formula, space group, theory, remark, d(log moment)/d(log volume), bulk modulus [GPa]
Ni2Co13, P-1, r²SCAN, -, 0.46, 203
CeIrAlH2, P63/mmc, r²SCAN, -, 0.70, 90.4
Fe5As, Cmmm, r²SCAN, -, 0.75, 137
PdBa8O2, C2/m, r²SCAN+rVV10, -, -0.28, 10.1
NiAg2O2, C2/m, r²SCAN, -, -0.25, 145
Tm-124 (Cu4TmBa2O8), -, r²SCAN, 4f moments left out, 0.24, 111
Mn4MoW, F-43m, r²SCAN, -, 1.97, 131
RhFe2, Cmmm, r²SCAN, -, 0.32, 208
Au2Pd3Cr, Cmmm, r²SCAN, -, 0.49, 161
ZnNi2Sc8, C2/m, r²SCAN, -, 0.92, 65.3
Ba8NiIn2, C2/m, r²SCAN, -, -0.08, 10.3
MnMoZr, Imma, r²SCAN, -, 1.77, 148
Co4ErB4, P42/nmc, r²SCAN, 4f moments left out, 2.51, 240
FeMn2, C2/c, r²SCAN, -, 1.04, 84.2
AgPd6Mn2, C2/m, r²SCAN, -, 0.27, 152
Ga6V10C, P-31m, r²SCAN, -, 6.10, 161
FeRh4Cu, P4/mmm, r²SCAN, -, 0.78, 229
Ir9CoNb2, P4/mmm, r²SCAN, -, 0.83, 327
Fe2GeP, P21/c, r²SCAN, -, 3.29, 144
Fe2CeSr3O9, P-3m1, r²SCAN+U, -, 0.31, 135
CrBaS2, P4/nmm, r²SCAN, -, 0.12, 55.4
Rh4NiLa2Ge3, P-4m2, r²SCAN, -, 3.24, 142
NbFe4Rh, F-43m, r²SCAN, -, 0.97, 184
AgFeSc2C, P4/mmm, r²SCAN, -, 1.16, 116
Sr2YHfO6, P21/c, r²SCAN, -, 0.29, 129
PtRhFeNb, Pmmm, r²SCAN, -, 1.23, 230
HfMn6Ga6, Imm2, r²SCAN, -, 1.11, 90.7
FeCu2Al3, P4/mmm, r²SCAN, -, 8.33, 134
Co2Ta2Ti3, C2/m, r²SCAN, -, 6.89, 162
MnHf4Sb2, I4/mcm, r²SCAN, -, 1.62, 89.1
PtPd6Fe5, Immm, r²SCAN, -, 0.28, 185
Zn3CuTi4, P4/mmm, r²SCAN, -, 0.84, 120